Calculations on a neutral O vacancy defect in Sc$_{6}$Ga$_{2}$O in No. 225 (36-atom cell, from the pure elements) with mBEEF (remark: doubtful: it includes the strain energy of another functional's geometry) yield a formation energy of 6.25 eV. With HSE, we obtain for Fe substituting for Mo (site 1 of 2) in Mo$_{2}$SnS$_{6}$ in No. 156 (1 in 8) (remark: doubtful: the moment doesn't fit the electron count, so bands are partly filled on this k-mesh) a theoretical gap between filled and empty levels of 0.000 eV, a net spin moment of the cell of 2.5 μB and a largest spin moment on one atom of 3.276 μB. With r²SCAN, we obtain for Cd substituting for Al (site 2 of 4) in Al$_{4}$HfZr$_{2}$C$_{6}$ in No. 160 (1 in 16) a substitution energy of 3.42 eV. Calculations on the (100) surface of CaAl$_{2}$Se$_{4}$ in No. 97 (14.9 Å film) with HSE yield a mean distance to the nearest neighbour of 2.494 Å, a distance between the film's outermost nuclei of 14.12 Å and a shortest distance between two atoms of 2.383 Å.